DFT results

Zr₃NbC₂N₂ in P6̄m2, hexagonal
functional: r²SCAN-L
D(E) averaged from about 0.2 eV below to about 0.2 eV above E_F: 0.376 states/eV per atom

ordered Sr₀.₅Ca₀.₅PtGa in P3̄m1, trigonal, fixed SrYPt₂Ga₂ cell
functional: SOGGA
D(E) averaged from about 0.2 eV below to about 0.2 eV above E_F: 0.602 states/eV per atom

CaYAg2Ge2 in P-3m1
functional: r2SCAN
mean atomic volume: 21.7 Å³/atom

In₂Ga₃P₃S₃ in Pmm2, orthorhombic
functional: r2SCAN
calculated E_gap: 1.57 eV

KScSSe in P3m1, trigonal
functional: WC
remark: doubtful
hole effective mass (harmonic mean over directions): 0.474 m0

Cd₄Al₂AsPN₈ in Pm, monoclinic
functional: mBEEF
mean atomic volume: 12.5 Å³/atom

SrPt₂GeAl in I4̄m2, tetragonal
functional: MACE-MPA-0 (machine-learned potential)
remark: without LO-TO splitting
top zone-centre optical mode: 247 1/cm

NiSi in Pmmn, orthorhombic, [010], [100] shear strain component = +3%
functional: BEEF-vdW
D(E) averaged from about 0.2 eV below to about 0.2 eV above E_F: 0.300 states/eV per atom
avg. Fermi velocity v_F: 5.688 10⁵ m/s
elastic strain energy: 3.927 meV atom⁻¹
shearing stress: 3.575 GPa

ordered Ga₀.₅Al₀.₅P₀.₂₅As₀.₇₅ in R3m, rhombohedral, fixed In₂Al₂PAs₃ cell
functional: r2SCAN
minimum optical phonon frequency ω_min at the Γ point (imaginary modes negative): 60.16 1/cm

NbMoVCrC2 in P4mm
functional: HSEsol
calculated E_gap: 0.00 eV

BaTiAs₂ in P6₃/mmc, hexagonal, +3.6% (0001) biaxial strain
functional: r2SCAN
lattice parameter a: 4.107 angstrom
c: 14.09 angstrom
density: 5.409 g/cm^3
⟨d_NN⟩: 2.840 angstrom
shortest bond length from As to its first coordination sphere: 2.703 angstrom
first-shell As bond distance (max.): 2.703 angstrom

Ga₄PN₂Sb in Pm, monoclinic
functional: PBEsol
remark: doubtful: it relaxed to a cell whose proportions differ from the given one's by over 8%
D(E) averaged from about 0.2 eV below to about 0.2 eV above E_F: 0.159 states/eV per atom
arithmetic mean of the Voigt and Reuss shear moduli: 48.86 GPa
VRH Young's modulus: 125.8 GPa
Poisson's ratio (Hill): 0.287
longitudinal wave speed c_L in a polycrystal: 5.292 km/s
polycrystalline transverse sound velocity: 2.893 km/s

Hf2SnSe6 in P-3m1
functional: rVV10
minimum optical phonon frequency ω_min at the Γ point (imaginary modes negative): 17.51 1/cm

Sr2Nb2O7 in C2/m
functional: DSH
calculated E_gap: 7.62 eV
experiment: Sr2Nb2O7 (phase not stated): band gap 3.9 eV (indirect, with tail to 3.4 eV, photoelectrolysis quantum efficiency)

S in P4₂/mnm, tetragonal
functional: HSE06+D3(BJ)
calculated E_gap: 0.00 eV
experiment: S (orthorhombic, Fddd): band gap 2.6 eV

Sc₆Ir₃Cu₂Ag in Immm, orthorhombic
functional: HSE06
D(E) averaged from about 0.4 eV below to about 0.4 eV above E_F: 0.466 states/eV per atom
mixing energy relative to Sc₂IrCu and Sc₂IrAg in the Fm3̄m structure: 0.902 meV atom⁻¹

TlVOBr₃Cl in P1, triclinic
functional: r2SCAN
remark: doubtful: it includes the strain energy of another functional's geometry
enthalpy of formation: -1.38 eV atom⁻¹

ordered Ga₀.₆In₀.₄As₀.₈Sb₀.₂ in Imm2, orthorhombic
functional: PBEsol
minimum optical phonon frequency ω_min at the Γ point (imaginary modes negative): 34.38 1/cm

ordered Sr₀.₅Ca₀.₅S in R3̄m, rhombohedral, +1% (101̄0) biaxial strain
functional: HSE06+BSE
binding energy of the lowest Q = 0 exciton: 0.390 eV
excitation energy of the lowest-lying bright excitonic state: 3.682 eV
refractive index at 589 nm including excitonic effects: 2.353

pyrite-type SnO2 in Pa-3, -0.5% uniaxial strain along [111]
functional: DD-RSH-CAM
calculated E_gap: 3.79 eV
experiment: unstrained SnO2 (rutile, P42/mnm): band gap 3.62 eV (298 K)

Y₆NiPdAg₄ in C2/m, monoclinic
functional: WC
remark: doubtful: it includes the strain energy of another functional's geometry
mixing energy relative to Y₃PdAg₂ and Y₃NiAg₂ in the P3̄m1 structure: -0.950 meV atom⁻¹

RaAuSeF in P4/nmm, tetragonal
functional: HSE12s
mean atomic volume: 23.5 Å³/atom

TiAlSi in P6̄2m, hexagonal
functional: r2SCAN
room-temperature resistivity: 76.4 μΩ·cm

Ga4BAs5 in I-4m2, +2% uniaxial strain along [100]
functional: r2SCAN
minimum optical phonon frequency ω_min at the Γ point (imaginary modes negative): 65.39 1/cm

BaHfAs₂O₈ in P3̄, trigonal
functional: PBEsol
single-crystal elastic constant C33: 72.53 GPa
single-crystal elastic constant C44: 36.30 GPa
Poisson's ratio (Hill): 0.169
longitudinal wave speed c_L in a polycrystal: 3.640 km/s
polycrystalline transverse sound velocity: 2.297 km/s
Debye temperature derived from elastic moduli: 302.1 K

ordered Ta₀.₅Nb₀.₅F₄ in Cmmm, orthorhombic
functional: LDA (VWN)
calculated E_gap: 0.00 eV

HfNi₆Sn in P6̄m2, hexagonal
functional: HSE12
D(E) averaged from about 0.2 eV below to about 0.2 eV above E_F: 0.259 states/eV per atom

B₂AsP in Pmc2₁, orthorhombic
functional: GFN1-xTB (tight binding)
calculated E_gap: 2.30 eV

Hg₂SnPbAs₄ in I4̄2m, tetragonal, fixed Hg₂SnGeAs₄ cell
functional: PBEsol
D(E) averaged from about 0.2 eV below to about 0.2 eV above E_F: 0.141 states/eV per atom

KCdSbCl₆ in P312, trigonal
functional: HSE06
CBM effective mass: 1.07 m0

α′-CoFe
functional: r²SCAN+SOC
D(E) averaged from about 0.2 eV below to about 0.2 eV above E_F: 0.366 states/eV per atom
largest on-site spin moment: 3.039 μB
largest magnitude of the atomic orbital moment μ_L: 0.061 μB
experiment: ordered moment 3 μB (CuZn type, for Fe, ordered state)

ordered Sr₁.₅Ca₀.₅MgSe₃ in C2, monoclinic
functional: r2SCAN
hole effective mass (harmonic mean over directions): 0.463 m0
maximum phonon frequency at Γ (simulation cell): 234.6 1/cm